Calculated properties

Compound; Case; Theory; Remark; D_0 [eV]
the gas-phase dissociation HCHO → HCO + H; -; CCSD(T)//ωB97X-D3(BJ); not checked against measurements; 3.73
gas-phase bond fission of SnH3Cl yielding SnH2Cl + H; -; B2GP-PLYP-D3(BJ)//ωB97X-D3(BJ); not checked against measurements; 3.07
cleavage of the AlH–SiH3 bond in gas-phase AlH(SiH3); -; B2GP-PLYP-D3(BJ)//ωB97X-D3(BJ); not checked against measurements; 1.55
gas-phase dissociation B(SMe)3 → B(SMe)2 + SMe; -; ωB97M-V//ωB97X-D3(BJ); not checked against measurements; 4.27
gas-phase dissociation HfF4(thf) → HfF4 + THF; thf: tetrahydrofuran; ωB97M-V//ωB97X-D3(BJ); not checked against measurements; 1.07
gas-phase bond fission of SiCl4 yielding SiCl3 + Cl; -; B2GP-PLYP-D3(BJ)//ωB97X-D3(BJ); not checked against measurements; 4.59
the gas-phase dissociation HCHO → CH2 + O; -; ωB97M-V//ωB97X-D3(BJ); not checked against measurements; 7.70
gas-phase dissociation WO2(OH)(OtBu) → WO2(OH) + OtBu; -; PBE0-D3(BJ)//ωB97X-D3(BJ); not checked against measurements; 4.75
the gas-phase dissociation AlF3(SMe2) → AlF2(SMe2) + F; -; CCSD(T)//ωB97X-D3(BJ); not checked against measurements; 7.08
gas-phase dissociation Si(vinyl)Cl3 → Si(vinyl)Cl2 + Cl; -; ωB97M-V//ωB97X-D3(BJ); not checked against measurements; 4.82
gas-phase bond fission of NClBr yielding NCl + Br; -; PBE0-D3(BJ)//ωB97X-D3(BJ); not checked against measurements; 1.49
gas-phase bond fission of ReO(OH) yielding Re(OH) + O; -; ωB97M-V//ωB97X-D3(BJ); not checked against measurements; 6.54
gas-phase bond fission of InCl2(OH2) yielding InCl(OH2) + Cl; -; r2SCAN-D4//ωB97X-D3(BJ); not checked against measurements; 2.31
dissociation of gaseous Au(OH) into Au and OH; -; ωB97M-V//ωB97X-D3(BJ); not checked against measurements; 2.32
gas-phase dissociation RuCp(SiH3)(CO) → RuCp(SiH3) + CO; -; PBE0-D3(BJ)//ωB97X-D3(BJ); not checked against measurements; 2.98
the gas-phase dissociation AlBr2I → AlBr2 + I; -; r2SCAN-D4//ωB97X-D3(BJ); not checked against measurements; 3.31